CaMg2Pd3 [P4/mmm] by DFT-r2SCAN => volume-normalized absorption cross section of a small nanosphere in water (400–700 nm) 33 μm²/μm³, volume-normalized absorption cross section of a small nanosphere in water (700–1350 nm) 3.9 μm²/μm³
monoclinic GaGe3Zr4 [No. 6] by DFT-r2SCAN => volume-normalized absorption cross section of a small nanosphere in water (400–700 nm) 13 μm²/μm³, volume-normalized absorption cross section of a small nanosphere in water (700–1350 nm) 5.3 μm²/μm³
hexagonal PdPrZn [No. 189] by DFT-r2SCAN => volume-normalized absorption cross section of a small nanosphere in water (400–700 nm) 21 μm²/μm³, volume-normalized absorption cross section of a small nanosphere in water (700–1350 nm) 5.8 μm²/μm³
orthorhombic Au2CuSc [No. 59] by DFT-r2SCAN => volume-normalized absorption cross section of a small nanosphere in water (400–700 nm) 22 μm²/μm³, volume-normalized absorption cross section of a small nanosphere in water (700–1350 nm) 5.0 μm²/μm³
Au2PdSn [F-43m] by DFT-r2SCAN => volume-normalized absorption cross section of a small nanosphere in water (400–700 nm) 19 μm²/μm³, volume-normalized absorption cross section of a small nanosphere in water (700–1350 nm) 5.7 μm²/μm³
trigonal Mg2S3Y [No. 164] by DFT-r2SCAN => volume-normalized absorption cross section of a small nanosphere in water (400–700 nm) 5.3 μm²/μm³, volume-normalized absorption cross section of a small nanosphere in water (700–1350 nm) 21 μm²/μm³
orthorhombic Cu2Ti2Zn [No. 65] by DFT-r2SCAN => volume-normalized absorption cross section of a small nanosphere in water (400–700 nm) 16 μm²/μm³, volume-normalized absorption cross section of a small nanosphere in water (700–1350 nm) 4.7 μm²/μm³
Mg2Cu6As5 [I4/mmm] by DFT-r2SCAN => volume-normalized absorption cross section of a small nanosphere in water (400–700 nm) 18 μm²/μm³, volume-normalized absorption cross section of a small nanosphere in water (700–1350 nm) 8.3 μm²/μm³
rhombohedral Ag2AlAu4Ca [No. 166] by DFT-r2SCAN => volume-normalized absorption cross section of a small nanosphere in water (400–700 nm) 18 μm²/μm³, volume-normalized absorption cross section of a small nanosphere in water (700–1350 nm) 3.1 μm²/μm³
tetragonal InMgPd2 [No. 123] by DFT-r2SCAN => volume-normalized absorption cross section of a small nanosphere in water (400–700 nm) 36 μm²/μm³, volume-normalized absorption cross section of a small nanosphere in water (700–1350 nm) 1.8 μm²/μm³
rhombohedral Cu8HfIn3 [No. 160] by DFT-r2SCAN => volume-normalized absorption cross section of a small nanosphere in water (400–700 nm) 13 μm²/μm³, volume-normalized absorption cross section of a small nanosphere in water (700–1350 nm) 2.5 μm²/μm³
cubic CuMnNiZn [No. 216] by DFT-r2SCAN => volume-normalized absorption cross section of a small nanosphere in water (400–700 nm) 23 μm²/μm³, volume-normalized absorption cross section of a small nanosphere in water (700–1350 nm) 5.3 μm²/μm³
orthorhombic Ag2Br5Pt [No. 63] by r2SCAN+rVV10 => volume-normalized absorption cross section of a small nanosphere in water (400–700 nm) 12 μm²/μm³, volume-normalized absorption cross section of a small nanosphere in water (700–1350 nm) 13 μm²/μm³
Mg4RhCu3 [P4/mmm] by DFT-r2SCAN => volume-normalized absorption cross section of a small nanosphere in water (400–700 nm) 20 μm²/μm³, volume-normalized absorption cross section of a small nanosphere in water (700–1350 nm) 3.1 μm²/μm³
orthorhombic Bi4La5Se [No. 71] by r2SCAN+rVV10 => volume-normalized absorption cross section of a small nanosphere in water (400–700 nm) 11 μm²/μm³, volume-normalized absorption cross section of a small nanosphere in water (700–1350 nm) 3.4 μm²/μm³
Y3In3TiS8 [R-3m] by r2SCAN+rVV10 => volume-normalized absorption cross section of a small nanosphere in water (400–700 nm) 6.1 μm²/μm³, volume-normalized absorption cross section of a small nanosphere in water (700–1350 nm) 3.9 μm²/μm³